Calculated properties

Crystal, Symmetry, Method, Result
NaCaUCl6, #163, r²SCAN+U, U-site μ_spin magnitude (incl. SOC) 2.61 μ_B; net spin magnetisation including spin-orbit coupling 2.90 μB per formula unit
PbPtCrO6, #163, r²SCAN, Cr-site μ_spin magnitude (incl. SOC) 1.69 μ_B
CaSc2I6, #2, r²SCAN+rVV10, Sc-site μ_spin magnitude (incl. SOC) 0.61 μ_B
BaSr2SnN, #123, r²SCAN+rVV10, N-site μ_spin magnitude (incl. SOC) 0.35 μ_B; net spin magnetisation including spin-orbit coupling 0.33 μB per formula unit
Na3AgNp3S8, #166, r²SCAN, Np-site μ_spin magnitude (incl. SOC) 2.77 μ_B
K4CdNp3O12, #229, r²SCAN, Np-site μ_spin magnitude (incl. SOC) 0.90 μ_B
Pu2O(PO4)2, #20, r²SCAN+U, Pu-site μ_spin magnitude (incl. SOC) 3.26 μ_B; net spin magnetisation including spin-orbit coupling 7.70 μB per formula unit
TaFeRu2, #123, r²SCAN, Fe-site μ_spin magnitude (incl. SOC) 3.46 μ_B; Ru-site μ_spin magnitude (incl. SOC) 0.61 μ_B
TiCuSn, #194, r²SCAN, Ti-site μ_spin magnitude (incl. SOC) 0.41 μ_B
Co2Pt2GeSi, #99, r²SCAN, Co-site μ_spin magnitude (incl. SOC) 0.97 μ_B; net spin magnetisation including spin-orbit coupling 1.74 μB per formula unit
Sr4MnSnO8, #123, r²SCAN+U, Mn-site μ_spin magnitude (incl. SOC) 2.61 μ_B
Li2HgMnCl6, #146, r²SCAN+U, Mn-site μ_spin magnitude (incl. SOC) 4.47 μ_B